Computed values

Formula, Space group, Case, experiment, Method, Result
ordered GaP0.5Sb0.5, P-4m2, "Ga-site Ge (site 4 of 5), 12.5% Ge-doped", -, PBEsol, unit cell dimension a 4.154 Å; c-axis lattice parameter 22.39 Å; average nearest-neighbor distance at the 4-coordinate dopant site 2.385 Å; relative variation of the volume per atom 0.351 %
ordered ZnS0.5Se0.5, P3m1, "Zn-site Cd (next to 1 S and 3 Se), site fraction 1/18", -, r2SCAN, unit cell dimension a 3.918 Å; c-axis lattice parameter 6.443 Å; average nearest-neighbor distance at the 4-coordinate dopant site 2.566 Å; relative variation of the volume per atom 1.420 %
ordered Mg0.25Cd0.75S, P-43m, "S-site Se, site fraction 1/16", -, PBE, unit cell dimension a 5.887 Å; average nearest-neighbor distance at the 4-coordinate dopant site 2.638 Å; relative variation of the volume per atom 0.872 %
ordered Sr0.5Ca0.5CAs2, Pmmm, -, -, LDA, unit cell dimension a 5.344 Å; lattice parameter b 5.361 Å; c-axis lattice parameter 6.868 Å
anti-NiAs-type niobium nitride, -, -, "a = 2.968, c = 5.535 Å (δ', anti-NiAs type, nominal formula, NbNx); NbN (δ, cubic, Fm-3m): density 8.3 g/cm³", r2SCAN, unit cell dimension a 2.926 Å; c-axis lattice parameter 5.847 Å; theoretical density 8.189 g cm⁻³; mean nearest-neighbour distance 2.234 Å; shortest interatomic distance 2.234 Å
Mo2SSe2Te, P3m1, "As substituting for Se (site 1 of 2), 12.5% As", -, PBE+D3(BJ), unit cell dimension a 3.293 Å; c-axis lattice parameter 12.66 Å; average nearest-neighbor distance at the 3-coordinate dopant site 2.516 Å; relative variation of the volume per atom -0.995 %
orthorhombic tungsten monoboride, -, -, "a = 3.19 Å (oC8, on the paper's own axes)", PBEsol, unit cell dimension a 3.154 Å; lattice parameter b 8.449 Å; c-axis lattice parameter 3.083 Å
ScBi2FeO6, R3, -, -, PBEsol, unit cell dimension a 5.644 Å; c-axis lattice parameter 14.07 Å
La6GaAs, P4/mmm, "As-site Si, site fraction 1/4", -, PBE, unit cell dimension a 4.915 Å; c-axis lattice parameter 9.787 Å; average nearest-neighbor distance at the 12-coordinate dopant site 3.432 Å; relative variation of the volume per atom 0.121 %
ordered Ge0.5Si2.5N4, Pm, -, -, PBE, unit cell dimension a 7.715 Å; lattice parameter b 2.955 Å; c-axis lattice parameter 7.742 Å
Ti2GeSi3, C222, "Ga substituting for Si (site 1 of 3), 5.56% Ga", -, r2SCAN, unit cell dimension a 4.851 Å; lattice parameter b 8.615 Å; c-axis lattice parameter 8.350 Å; average nearest-neighbor distance at the 10-coordinate dopant site 2.715 Å; relative variation of the volume per atom 0.649 %
GeSi2O6, C2, "O-site N (site 2 of 3), 16.7% N-doped", -, PBEsol, unit cell dimension a 8.851 Å; lattice parameter b 4.884 Å; c-axis lattice parameter 5.506 Å; average nearest-neighbor distance at the 2-coordinate dopant site 1.765 Å; relative variation of the volume per atom 0.995 %
Mg4ZnO5, C2/m, -, -, r2SCAN, unit cell dimension a 9.876 Å; lattice parameter b 2.980 Å; c-axis lattice parameter 7.295 Å; theoretical density 4.313 g cm⁻³; mean nearest-neighbour distance 2.097 Å; angle β between the conventional lattice vectors a and c 119.5 degrees
Ni3Cl5Br, Cm, -, -, rev-vdW-DF2, unit cell dimension a 15.27 Å; lattice parameter b 3.484 Å; c-axis lattice parameter 7.021 Å; theoretical density 3.970 g cm⁻³; mean nearest-neighbour distance 2.397 Å; angle β between the conventional lattice vectors a and c 104.0 degrees
ZrTaIr2Si2, Pmn21, -, -, PBEsol, unit cell dimension a 3.854 Å; lattice parameter b 6.439 Å; c-axis lattice parameter 7.324 Å; theoretical density 13.02 g cm⁻³; mean nearest-neighbour distance 2.512 Å; shortest interatomic distance 2.402 Å
ZrSnS4, P3m1, "Sn-site Al, site fraction 1/4", -, r2SCAN+D3(BJ), unit cell dimension a 3.645 Å; c-axis lattice parameter 11.53 Å; average nearest-neighbor distance at the 6-coordinate dopant site 2.456 Å; relative variation of the volume per atom -3.717 %